hydroxylated tetragonal SrTiO3(001), SrO-ended, with 3.3 OH that bridge two Sr and 3.3 lattice OH per nm², etch step HBr(g) → Br (on 2 Sr) + H (on 1 O) (HBr splitting its H-Br bond, starting over Sr and O), lateral cell area of 1.21 nm²
functional: rev-vdW-DF2//r2SCAN+rVV10
remark: not checked against measurements; the surface is metastable, as it has a lower form
reaction energy referenced to the separated reactants: -2.00 eV
reaction energy of the same dissociation from separated reactants to the lowest-energy product found (bonding may differ from the equation): -2.05 eV

α-PbO2-type TiO2 with 1 Ba for Ti and 2 Ta for Ti in 16 formula units, lowest arrangement found, stress-free
functional: PBEsol
remark: the same calculation in r2SCAN+rVV10 missed its lab check; the rutile cell is partly reconstructed; the rutile cell can't hold a distortion that may lower it; the α-PbO2-type cell is partly reconstructed; these methods wrongly put other TiO2 phases below rutile; the α-PbO2-type cell's phonons weren't tested
ΔE_tot w.r.t. the rutile-type phase: -79.6 meV per formula unit

amorphous SiO₂ with 4.1 OH groups/nm², C atom (in C8H26N4Zr; bonded to 3 H and N; one of 8 alike) of reacted Zr(NMe2)4 (turned into C8H26N4Zr (with H2 from the slab, on O)), surface concentration Γ = 0.69 nm⁻²
functional: HSE06 ΔSCF on r2SCAN+rVV10 geometries
remark: not checked against measurements; one small patch, and a learned potential made the glass; the surface is metastable, as it has a lower form; other products may be lower
C 1s BE shift vs. C bonded to 3 H and N in TDMAZ vapor: 0.41 eV

GaN (space group P6_3mc) doped with 6.1×10²⁰ cm⁻³ of Be replacing 1.39% of the Ga atoms, periodic neutral impurities, r2SCAN lattice of the undoped host, spin-orbit coupling neglected
functional: LAK on r2SCAN geometries
remark: not checked against measurements
ε_v − ε_F for the undoped host with a jellium background at matched hole concentration: 0.103 eV

BaCuBi (No. 194), r2SCAN-relaxed structure
functional: r2SCAN with spin–orbit coupling + Boltzmann transport with a constant relaxation time
remark: the same calculation in r2SCAN missed its lab check on Hall coefficients for a constant mean free path; without dispersion, so weakly bound layers or chains may lie too far apart; its Fermi surface is small, so slight doping could change this greatly; it has a gap, or nearly one, in some functional, so may be no metal; so anisotropic that a polycrystal's value can lie far from the mean
295 K ordinary Hall coeff. (low field, B along a, − for electrons, + for holes): 267 ×10⁻¹⁰ m³/C
low-field ordinary Hall coefficient R_H at 295 K for B ∥ c: 565 ×10⁻¹⁰ m³/C
directionally averaged low-field Hall coefficient R_0 at T = 295 K: 366 ×10⁻¹⁰ m³/C

gas-phase reaction BH2N(C(CH3)(NCH(CH3)2))(CH(CH3)2) → BH2N(C(CH3)(NCHCH3))(CH(CH3)2) + CH3
functional: PBE0-D3(BJ)
remark: not checked against measurements
reaction enthalpy Δ_rH at T = 298 K: 306.4 kJ/mol
ΔS at 298 K and 1 bar: 169 J/(mol K)

the aqueous cleavage of the Si-Ge bond of SiF3-GeH3 (a cluster model of SiGe) by HF2⁻, 3 further explicit waters, etchant at 1 mol/L, associative path
functional: ωB97M-V/C-PCM//B3LYP-D4
remark: this method missed its lab check; ωB97M-V's barriers for Ge and SiGe are far above those from measured etch rates
Gibbs energy of activation at 25 °C taken as the largest increase from the reactants or any preceding minimum: 45.6 kJ/mol
log10 of the Eyring rate constant per bond (s⁻¹) at 25 °C and 1 M etchant: 4.8

amorphous InGaZnO₄ quenched at 3 K/ps, O atom (bonded to 1 In, 1 Ga and 1 Zn; 3.97 Å from the defect) at an O vacancy holding one H (charge -1; as H on metal; the missing O was bonded to 2 In and 1 Zn; nearest metals In at 1.8 Å, In at 1.8 Å, Zn at 2.0 Å, Ga at 3.0 Å and Ga at 3.4 Å)
functional: r2SCAN
remark: such values missed their lab check; a learned potential made the glass; metals trap two of the electrons, and in HSE06 such forms are almost never as stable as charge +1
¹⁷O quadrupolar coupling constant C_Q: 4.77 MHz
asymmetry η_Q of the quadrupole coupling tensor: 0.29

hydroxylated monoclinic ZrO₂(-111) facet bearing 4.5 bridging OH groups per square nanometer, reaction O-[C6H11]* + Ru(EtCp)2 → O-Ru(EtCp)* + [C6H11]EtCp* (Ru(EtCp)2 = bis(ethylcyclopentadienyl)ruthenium) at a full inhibitor layer of 3-hexyne (bound by hexyne + H* → C6H11*; 3.0 per nm²), lateral cell area: 1.33 nm²
functional: optB88-vdW//r2SCAN+rVV10
remark: not checked against measurements; from a constrained structure, not a true saddle
E_TS relative to the separated reactants: 7.06 eV
activation barrier from the adsorbed state: 7.97 eV

H-terminated Si(110) (apart from the reaction site), band of the Ge-H stretch of GeH3 bonded to Ge (one mode per cell) at the reacting site before the step GeH3* → GeH* + H2(g) (at two bonded surface atoms (Ge-GeH3 and Ge-H)), lateral cell size 1.3 nm²
functional: r2SCAN+rVV10
remark: not checked against measurements; this method's intensities are noisy on Si and Ge, and weak ones by twofold or more
IR intensity per cell from the dynamic dipole normal to the surface: 0.0 km/mol

β-Si₃N₄ (0001) with surface densities of 6.0 nm⁻² for NH₂ and 6.0 nm⁻² for NH, C atom (in C6H18N3Sn; bonded to 3 H and N; one of 6 alike) of the adsorbed product of the step N-H* + Sn(NMe2)4 → N-Sn(NMe2)3* + HNMe2, surface concentration Γ = 0.67 nm⁻²
functional: HSE06 ΔSCF on r2SCAN+rVV10 geometries
remark: its lab check passed, but had no case like this; the product may have lower forms
C 1s binding energy (referenced to the vacuum level of the adsorbate-free surface, calibrated to one measured line): 290.05 eV

N₂(ads) on Ir(111)
functional: detailed balance with unit sticking on r2SCAN+rVV10//rev-vdW-DF2
remark: the same calculation in rev-vdW-DF2 missed its lab check on binding energies
log10 k_des (s⁻¹) at 200 °C: 8.0
log10 k_des (s⁻¹) at 300 °C: 9.3
log10 k_des (s⁻¹) at 400 °C: 10.1

hydrolysis of the Si–N bond in the silicon nitride cluster model Si(OH)₃-NHSiH₃ by water in aqueous solution, associative mechanism, in pure water, 3 extra water molecules treated explicitly
functional: ωB97M-V/SMD//B3LYP-D4
remark: this method missed its lab check; in ωB97M-V/SMD it lies below a neighboring minimum, so is no barrier from that side
ΔG of TS2 vs. separated reactants (Si–N cleavage, 25 °C): 21.7 kJ/mol

Be atom occupying an Ta site in amorphous TaN, site average
functional: RPBE on r2SCAN geometries
remark: not checked against measurements; a learned potential made the glass; some hops don't start from their lowest state; some hops end in hardly any well; sites were chosen for an easy hop of the host's atom
migration barrier into a neighboring Ta vacancy: 0.77 eV

the gas-phase dissociation AlH(SMe)⁺ → AlH + SMe⁺
functional: ωB97M-V//ωB97X-D3(BJ)
remark: not checked against measurements
0 K dissociation energy: 4.64 eV

isolated slab with 2 metal-atom layers built from bulk ferroelectric Pca21 HfO₂ in the (111) orientation, polar axis along c, 4 H₂O adsorbed on each surface per 45 Å² cell
functional: HSE06 on r2SCAN+rVV10 geometries
remark: not checked against measurements; some molecules are loosely bound and turn easily; sensitive to the arrangement of H
vacuum level (VL) offset of the +P face with respect to the −P face: -0.45 eV
change in ionization potential relative to the bare film (from the bulk VBM, averaged over both surfaces): -1.45 eV

an isolated pair of neutral He and Ba atoms, lowest electronic state found, relative to the separate atoms
functional: scalar-relativistic Hartree-Fock
remark: not checked against measurements
energy relative to the separated atoms at R = 0.1 Å: 7465.2 eV
energy relative to the separated atoms at R = 0.125 Å: 5178.4 eV
energy relative to the separated atoms at R = 0.15 Å: 3799.8 eV
energy relative to the separated atoms at R = 0.2 Å: 2265.9 eV
energy relative to the separated atoms at R = 0.25 Å: 1446.7 eV
energy relative to the separated atoms at R = 0.3 Å: 967.2 eV

O dangling bond (backed by one Si) near the interface of SiO2 on Si(110), depth in a-SiO₂ = 5.8 Å, relative to interface 1
functional: HSE06
remark: one site in one model; one charge is only metastable; this method missed its lab check; includes rebonding
optical (vertical) transition level ε_opt(0→-1) above the valence band edge of Si: 1.08 eV
E_relax after vertical transition (0 → -1): 1.49 eV
configuration-coordinate difference ΔQ between the 0 and -1 charge states: 10.3 amu^½ Å

gaseous Sn(iPr)(NMe2)3, name: tris(dimethylamido)(isopropyl)tin
functional: binary-encounter-Bethe (BEB) theory on Hartree-Fock orbitals with an ωB97M-V threshold
remark: not checked against measurements
maximum total electron ionization cross section σ_max: 35.5 Å²
electron kinetic energy at the ionisation cross-section peak (E_peak): 74 eV

F-transfer step from adsorbed SiF₄ to the Mo(321) surface, SiF₄* → SiF₃* + F*
functional: harmonic transition-state theory on RPBE//rev-vdW-DF2
remark: the saddle is mainly another motion than the bond's breaking
log10(k_rev/s⁻¹) at 300 °C, per site at unit coverages: -1.6
reactive sticking coefficient at 300 °C (log10): -6.5

clean W(110) surface, surface W atom (bonded to 10 W, and to N of the adsorbate; 0.2 Å above the adsorbate-free surface's top heavy atom; one of 3 alike) beside intact adsorbed Hf(NMe2)4, surface concentration Γ = 0.88 nm⁻²
functional: r2SCAN ΔSCF on r2SCAN+rVV10 geometries
remark: its lab check passed, but had no case like this; at best metastable, as a reacted form is lower
tungsten 4f7/2 electron binding energy below the Fermi level after calibration against a single experimental peak: 31.26 eV
E_B(W 4f7/2) − E_B(substrate W 4f7/2): -0.13 eV
ΔBE_initial(W 4f7/2) vs. substrate peak: 0.01 eV
final-state component of the W 4f7/2 CLS (referenced to the substrate line): -0.14 eV

polar orthorhombic (Pca21) ZrO2 with Lu on 6.25% of the cation sites and Nb on 6.25% of the cation sites, stress-free, one quasi-random Zr28Lu2Nb2O64 cell, uniform polarization reversal with oxygen crossing the cation planes, through Pbcm
functional: PBEsol
remark: not checked against measurements
polarization switching barrier: 129.9 meV per formula unit
E_reversed − E_initial (dopants fixed in place): 0.3 meV per formula unit
half the switched polarization along c: 66.2 μC/cm²

interstitial La in a-SiCN:H with 39 at.% H, E_F at midgap
functional: r2SCAN+rVV10 on r2SCAN geometries
remark: not checked against measurements; the glass is a bond-switching model
most stable charge state: 1 e

a regular Ga-O bond near the interface of Al2O3 on Ga-terminated GaAs(001), 0.6 Å into the amorphous Al2O3 from interface 1, the upper cation-terminated (001) face of GaAs against Al2O3, total charge 0, reaction: Ga-O + H2 → Ga-H + H-O
functional: HSE06 + transition-state theory with a kT/h prefactor
remark: one path at one site in one model; not checked against measurements
decadic logarithm of the forward rate constant in 1/s, corrected for zero-point energy, at 125 °C: 1.0
decadic logarithm of the forward rate constant in 1/s, corrected for zero-point energy, at 400 °C: 6.1
common logarithm of the zero-point-corrected back-reaction rate in s⁻¹ at 125 °C: 7.9
common logarithm of the zero-point-corrected back-reaction rate in s⁻¹ at 400 °C: 10.2

gaseous IrO2Br, name: bromodioxoiridium
functional: ωB97M-V without VV10//ωB97X-D3(BJ)
permanent dipole moment (PDM): 0.04 D

amorphous HfSiO4, reaction Si-O + H2O → Si-OH + H-O of one molecule with one Si-O bond, at one 1.65 Å bond picked for a low transition state, with the attacked Si bonded to 4 O, and the leaving O to 1 Si and 2 Hf at angles of 102° and 127° to the bond, in the product
functional: r2SCAN+rVV10
remark: a learned potential made the glass; other bonds change too; the attacked bond doesn't fully break
net Bader charge of the silicon atom under attack: 3.24 e
net atomic charge of the leaving O from Bader analysis: -1.40 e
Bader charge on the O atom of the molecule: -1.43 e
atoms-in-molecules (AIM) net charge of the transferred hydrogen: 0.68 e

P–V pair (neutral atoms, isolated), lowest electronic state found, positive when V carries the partial positive charge
functional: scalar-relativistic r2SCAN
dipole moment at R = 1.6 Å: 2.49 D
dipole moment at R = 1.8 Å: 3.41 D
dipole moment at R = 2 Å: 4.01 D

Si–Cd pair (neutral atoms, isolated), lowest-energy electronic solution found, vs. two non-interacting atoms
functional: scalar-relativistic Hartree-Fock
remark: not checked against measurements
energy relative to the separated atoms at R = 1.1 Å: 69.85 eV
energy relative to the separated atoms at R = 1.2 Å: 45.90 eV
energy relative to the separated atoms at R = 1.3 Å: 30.94 eV
energy relative to the separated atoms at R = 1.4 Å: 21.24 eV
energy relative to the separated atoms at R = 1.5 Å: 14.72 eV
energy relative to the separated atoms at R = 1.6 Å: 10.21 eV

rutile-type TiO₂, (101) film strained 50% of the way to the lattice of IrO2, space group P21/c, the ideal rutile cell's axes, single domain at 0 K and fixed strain
functional: r2SCAN+rVV10 with PBEsol's Born charges and ε∞
remark: this method missed its lab check; functionals disagree over twofold along one direction; undoped rutile TiO2 comes out much too soft
mean static dielectric constant ε_0: 280
total (electronic + ionic) out-of-plane dielectric constant: 357
static ε_r (E ∥ a): 264
static relative permittivity along the b axis: 206
ε_c(0): 369

gas-phase reaction [Sr(NH2)2]2 → 2 Sr(NH2)2
functional: CCSD(T)//PBE0-D3(BJ)
remark: not checked against measurements
ΔH_diss at 298 K: 303.8 kJ/mol

intermediate of the gas-phase ligand exchange Nb((CH3)3CN)(N(CH3)2)3 + AlH3 → NbH((CH3)3CN)(N(CH3)2)2 + AlH2(N(CH3)2), S = 0, new bonds formed and old bonds not yet broken
functional: r2SCAN-D4//ωB97X-D3(BJ)
remark: not checked against measurements
H − H(separated reactants) at 298 K: -166.3 kJ/mol

B-substituted AlN in the layered hexagonal phase, kept flat, with B at 6.25% cation-site occupancy, zero stress, one Al₄₅B₃N₄₈ special quasirandom structure (SQS)
functional: LDA
remark: not checked against measurements
energy relative to the wurtzite-type (B4) structure: 236.4 meV per formula unit